DFT results

* MgFeO₂ (magnesium iron oxide) [I4₁/amd]: HSE06 site magnetic moment (max.) 3.44 μB, magnetization 0.00 T, energy of the lowest non-ferromagnetic order relative to the ferromagnetic state -34 meV per magnetic atom